Computed values

Q: What does B2GP-PLYP-D3(BJ)//ωB97X-D3(BJ) give for the gas-phase dissociative electron attachment e⁻ + MoO2(Me-amd)2 → MoO(Me-amd)2⁻ + O (Me-amd: N,N'-dimethylacetamidinato) (remark: not checked against measurements)?
A: The thermochemical reaction threshold ΔE(0 K) is 6.03 eV.

Task: estimate the r2SCAN + Landauer transport result for the (101)[010] symmetric tilt grain boundary in C11b WSi2 (remark: this method missed its lab check on pure metals' clean boundaries; sensitive to the cell, as the crystal has few channels; may not be converged).
Answer: area-normalized resistance 3.22 fΩ m², electron reflection coefficient R (mean) 31.9 % and specific Landauer conductance (per unit area) 0.09912 ×10¹⁵ S/m²

Task: estimate the r2SCAN+rVV10 result for Zn-Mo codoped zincblende AlN with 12.5% and 4.17% of the cations replaced, respectively (unstressed, disorder represented by a single Al₄₀Zn₆Mo₂N₄₈ quasirandom cell) (remark: not checked against measurements).
Answer: relative energy with respect to the wurtzite phase 27.4 meV per formula unit

Task: estimate the r2SCAN+rVV10 on rescaled rev-vdW-DF2 geometries result for W in place of one Rh atom 0.5 Å below the Si-terminated MnP-type RhSi(011) surface (axes b < a < c) (remark: the same calculation in rev-vdW-DF2 missed its lab check on pure metals).
Answer: ΔE_sub (W from W(s), Rh to Rh(s)) 3.01 eV and energy of segregation from the corresponding site 3.3 Å deep to this site (negative if favorable) 0.40 eV

Q: What does transition-state theory on rev-vdW-DF2//r2SCAN+rVV10 give for the reaction Hf(NMe2)4 → C8H23HfN4* + H* (by C-H scission; Hf(NMe2)4 = tetrakis(dimethylamido)hafnium) at a full inhibitor layer of C6H6 (bound by C6H6 → C6H5* + ½ H2; 2.7 per nm²), less one molecule per cell, on W(110) (clean surface) (1.48 nm² surface unit cell, gas-phase pressure of 10 Pa) (remark: not checked against measurements; assumes that the H is carried off; with estimated vibrations)?
A: The common logarithm of the net per-site reaction rate in s⁻¹ at 150 °C, competition from other reactions ignored is -0.8, the common logarithm of the net per-site reaction rate in s⁻¹ at 250 °C, competition from other reactions ignored is -1.9 and the common logarithm of the net per-site reaction rate in s⁻¹ at 350 °C, competition from other reactions ignored is -2.7.

Task: estimate the HSE06 result for Se replacing O in alpha-quartz SiO₂ (lowest formation energy configuration for each q) (remark: not checked against measurements).
Answer: relaxation volume for q = +1, EF at the VBM 19.4 Å^3 and trace of the relaxation volume tensor for q = +1, EF at the CBM 36.3 Å^3

Q: What does ωB97M-V//ωB97X-D3(BJ) give for the gas-phase dissociative electron attachment e⁻ + tmeda → (CH3)2NCH2CH2 + NMe2⁻ (parent molecule: tetramethylethylenediamine) (remark: not checked against measurements)?
A: The thermochemical reaction threshold ΔE(0 K) is 2.80 eV.

Q: What does rev-vdW-DF2 on r2SCAN+rVV10 geometries give for one H2 molecule in amorphous Si3N4 (at one cell's lowest site, centred 2.39 Å from the nearest atom of the undisturbed glass, closest contact H to N 2.24 Å) (remark: not checked against measurements; a learned potential made the glass; for the intact gas, which may also react with the glass)?
A: The solution energy (relative to the free gas, negative if bound) is 0.38 eV.

Q: What does rev-vdW-DF2//r2SCAN+rVV10 give for GaCl₃ adsorbed on clean Si(100)-(2×2), primitive cell, buckled dimers (undissociated, 0.85 molecules/nm²) (remark: the same calculation in r2SCAN+rVV10 missed its lab check; partly dissociated, with a bond stretched by over 18%; counts from the monomer, though the vapour can be largely dimers; at best metastable, as a reacted form is lower in r2SCAN+rVV10)?
A: The adsorption energy, negative when adsorption is favourable is -2.52 eV.

Task: estimate the DD-RSH-CAM result for interstitial Al in β-MoSi2 [P6222] (remark: the guest may have taken a host atom's site).
Answer: nearest-neighbour Al–Si distance, charge state +3 2.44 angstrom, nearest-neighbour Al–Si distance, charge state +2 2.44 angstrom and nearest-neighbour Al–Si distance, charge state +1 2.43 angstrom

Q: What does RPBE give for the Σ27 (115)[1-10] symmetric tilt grain boundary in fcc Al (remark: not checked against measurements)?
A: The interfacial work of separation is 1.39 J/m^2.

Q: What does LDA give for barium-doped Hf₀.₅Zr₀.₅O₂ in the polar Pca2_1 phase, Ba on 3.12% of cation sites with compensating V_O on 1.56% of O sites ((001) film, +1% biaxial strain, Zr₁₆Hf₁₅BaO₆₃ SQS cell, single domain, axis 1 = long axis, axis 3 ∥ P (fluorite reference)) (remark: not checked against measurements)?
A: The second-order elastic constant C11 is 355 GPa, the second-order elastic constant C22 is 361 GPa, the second-order elastic constant C33 is 348 GPa, the second-order elastic constant C23 is 116 GPa, the second-order elastic constant C13 is 111 GPa and the second-order elastic constant C12 is 130 GPa.